With WC, we obtain for TiHfSrBaO6 (space group F-43m, No. 216) a calculated band gap of 2.51 eV. With RPBE, we obtain for Hg2LaMg (space group Fm-3m, No. 225) ([110] axis strained uniaxially by +2%) a calculated band gap of 0.00 eV. Calculations on AsAlNSb (space group R3m) (on the lattice of InAlNSb) with RPBE+D3 yield a calculated band gap of 0.00 eV. Calculations on ordered W0.25Mo0.75S2 (space group P-6m2, No. 187) with HSE06 yield a calculated band gap of 1.39 eV. With LDA, we obtain for Ti3Ta3Al2C4 (space group P-3m1) a calculated band gap of 0.00 eV. With HSE06@PBE, we obtain for B3 MgSe a calculated band gap of 3.42 eV. As measured, MgSe (F-43m) has a band gap of 4.05 eV (zinc blende, 300 K). Calculations on ordered Mg0.4Zn0.6O (space group Imm2, No. 44) ([100] axis strained uniaxially by -3%) with PBEsol yield a calculated band gap of 1.46 eV. Experimentally, Mg0.4Zn0.6O (alloy, wurtzite, P63mc) has an optical gap of 4.35 eV (film, 298 K, approximate, excitonic absorption edge, barrier layers, optical transmittance). Calculations on an ultrathin sheet of WS2 with PBE0@PBE yield a calculated band gap of 3.13 eV. With HSE06@PBE, we obtain for monoclinic Mo2ZrO8 (space group C2/c, No. 15) a calculated band gap of 4.61 eV. With PBE, we obtain for Mg2GeSiO6 (space group R3, No. 146) (shear strain of +1.5% between the [11-20] and [0001] directions) a calculated band gap of 4.39 eV. Calculations on TaTiC2 (space group R-3m, No. 166) (in the HfTaC2 lattice) with PBEsol yield a calculated band gap of 0.00 eV. With TPSS, we obtain for ordered Sn0.2Si0.8 (space group Cm, No. 8) (remark: doubtful: so small a gap may close between the k-points) a calculated band gap of 0.06 eV.